DFT results

When orthorhombic Mo₃ReS₈ (Imm2) (+2% biaxial strain in the (010) plane) is calculated with r2SCAN+D3(BJ), the longest center-to-vertex distance in the Mo coordination polyhedron is 2.447 Å and the out-of-plane strain normal to (010) is -0.949 %.
We ran PBE on orthorhombic ordered LaW₀.₅Mo₀.₅N₃ (Pmm2) (at 2.5 GPa) and found that its longest center-to-vertex distance in the Mo coordination polyhedron is 1.776 Å and its relative volume variation is -4.329 %.
We ran PBE+D3(BJ) on monoclinic ordered NbMoSe₂.₅Te₁.₅ (Pm) (-0.8% uniaxial strain along [001]) and found that its longest center-to-vertex distance in the Mo coordination polyhedron is 2.722 Å and its average lateral strain is 0.124 %.
We ran PBE+D3(BJ) on orthorhombic WMo₂ReS₈ (Imm2) and found that its longest center-to-vertex distance in the Mo coordination polyhedron is 2.399 Å.
We ran rVV10 on orthorhombic PtMo₃Te₈ (Pmm2) and found that its longest center-to-vertex distance in the Mo coordination polyhedron is 3.118 Å.
We ran r2SCAN+D3(BJ) on monoclinic ordered MoSe₀.₇₅S₁.₂₅ (Cm) (-3.6% biaxial strain in the (100) plane) and found that its longest center-to-vertex distance in the Mo coordination polyhedron is 2.508 Å and its out-of-plane strain normal to (100) is 1.565 %.
When orthorhombic W₅Mo₂ (Fmmm) (+1.5% biaxial strain in the (001) plane) is calculated with PBE, the longest center-to-vertex distance in the Mo coordination polyhedron is 2.793 Å and the out-of-plane strain normal to (001) is -1.230 %.
We ran PBE on orthorhombic ordered W₀.₅Mo₀.₅O₃ (Amm2) (+3% uniaxial strain along [010]) and found that its longest center-to-vertex distance in the Mo coordination polyhedron is 1.897 Å and its average lateral strain is -0.816 %.